Simulation summary

With r2SCAN, we obtain for monoclinic MoW4Al in C2/m an average distance d_avg from Mo to the 8 nearest atoms of 2.737 Å and an average distance d_avg from W to the 8 nearest atoms of 2.720 Å.
Calculations on monoclinic molybdenum(III) sulfide in P2_1/m with r2SCAN yield an average distance d_avg from Mo to the 8 nearest atoms of 2.561 Å.
Calculations on orthorhombic TaMo2W6 in Imm2 with r2SCAN yield an average distance d_avg from Mo to the 8 nearest atoms of 2.749 Å.
With PBEsol, we obtain for Cr3MoFe2 in Amm2 an average distance d_avg from Mo to the 8 nearest atoms of 2.510 Å.